a free-standing (111) film of 10 cation layers cut from polar orthorhombic (Pca21) Hf0.5Zr0.5O2, polar axis c, Hf and Zr in alternate planes, bare by r²SCAN+rVV10 (remark: not checked against measurements) => mean nearest-neighbor cation–anion distance in cation layer 1 from the polarization's positive face 2.109 Å, mean nearest-neighbor cation–anion distance in cation layer 2 from the polarization's positive face 2.130 Å, mean nearest-neighbor cation–anion distance in cation layer 3 from the polarization's positive face 2.131 Å, mean nearest-neighbor cation–anion distance in cation layer 4 from the polarization's positive face 2.131 Å, mean nearest-neighbor cation–anion distance in cation layer 5 from the polarization's positive face 2.131 Å, mean nearest-neighbor cation–anion distance in cation layer 6 from the polarization's positive face 2.130 Å